{"compound": "monoclinic C₇H₈N₂O₂", "space_group": "Cc, monoclinic", "method": "r2SCAN+rVV10 shifted to the HSE06 gap", "refractive index at long wavelengths": 2.02, "electronic permittivity": 4.08, "refractive index at 589 nm": 2.34, "birefringence at long wavelengths": 0.948, "birefringence at 589 nm": 1.544, "onset of direct absorption at 1 per μm [eV]": 2.71}
{"compound": "triclinic Cs₂Li₂CoO₄", "space_group": "P1̄, triclinic", "method": "r2SCAN+U", "hole mass (at 3° from b) [m_e]": 5.0}
{"compound": "tetragonal Ti₅Si₂As", "space_group": "I4/mcm, tetragonal", "method": "DFT-r2SCAN", "mean Bader basin volume (Ti) [Å³]": 11.8, "mean Bader basin volume (Si) [Å³]": 20.0, "mean Bader basin volume (As) [Å³]": 23.8}
{"compound": "triclinic Ag₂PbNpI₈", "space_group": "P1̄, triclinic", "method": "r2SCAN+U", "formation energy [eV per atom]": -0.7}